Q: What does PBE with spin-orbit coupling, by independent particles and with the shift to HSE06's gap, at long wavelengths give for Rb₂AgIrCl₆ (Fm-3m) (gap: HSE06, wavelength: 589, thickness: 500)?
A: The long-wave refractive index by independent particles with spin-orbit coupling is 2.06 and the long-wave birefringence by independent particles with spin-orbit coupling is 0.000.